| crystal | case | method | remark | S_gas − S_solid at 298 K and 1 bar [J/(mol K)] |
|---|---|---|---|---|
| sublimation 1/2 Ga2(C5H10N)2(Me)4(s) → GaC7H16N(g) (C5H10N has SMILES [NH-]C1CCCC1) | molecular crystal, space group P21, hypothetical packing copied from the Al analogue | rev-vdW-DF2 | this method missed its lab check on differences between like compounds; probably too high, as the crystal has no thermal expansion or disorder | 248 |
| sublimation In2(mmp)2(Me)4(s) → In2(mmp)2(Me)4(g) | molecular crystal, space group P21/c, 2 formula units per primitive cell | rev-vdW-DF2 | this method missed its lab check on differences between like compounds; probably too high, as the crystal has no thermal expansion or disorder | 242 |
| sublimation 1/2 Bi2(Et)4(s) → BiC4H10(g) | molecular crystal, space group P21/c, 2 formula units per primitive cell | rev-vdW-DF2 | this method missed its lab check on differences between like compounds; probably too high, as the crystal has no thermal expansion or disorder | 204 |
| sublimation Y2(OtBu)2(C5H5)4(s) → Y2(OtBu)2(C5H5)4(g) | molecular crystal, space group P21/c, 2 formula units per primitive cell, hypothetical packing copied from the Er analogue | rev-vdW-DF2 | this method missed its lab check on differences between like compounds; probably too high, as the crystal has no thermal expansion or disorder; a very soft mode may overstate the entropy and pressure | 230 |
| sublimation 1/2 Ag2(C10H19N2)2(s) → AgC10H19N2(g) (C10H19N2 has SMILES CC(C)(C)N=C1CCC(C)(C)[N-]1) | molecular crystal, space group P21/c, 2 formula units per primitive cell | rev-vdW-DF2 | this method missed its lab check on differences between like compounds; probably too high, as the crystal has no thermal expansion or disorder; a very soft mode may overstate the entropy and pressure | 236 |
| HgI2(s) → HgI2(g) | layered structure, space group I41/amd, 8 formula units per primitive cell | rev-vdW-DF2 | this method missed its lab check on differences between like compounds; probably too high, as the crystal has no thermal expansion or disorder | 152 |